Simulation summary

InS (space group P63/mmc), at 2 GPa; LDA; hole mass (harmonic mean over directions) 0.236 m_e
Mg2LaInSi (space group I4mm, No. 107); PET-MAD-S 1.6 (machine-learned potential); shear modulus (Hill average) 37.65 GPa; Young's modulus (Hill average) 93.73 GPa; elastic constant C11 103.0 GPa; elastic constant C12 45.72 GPa; elastic constant C13 37.34 GPa; elastic constant C33 104.2 GPa
Pd2Pt6In (space group Imm2, No. 44), (100) in-plane biaxial strain of +2.25%; optB88-vdW; density of states within about 0.2 eV of the Fermi level 1.015 states/eV per atom
Pb3Te2Br2 (space group C2/m, No. 12), (001) in-plane biaxial strain of +1.5%; PBEsol; calculated smallest direct gap 0.953 eV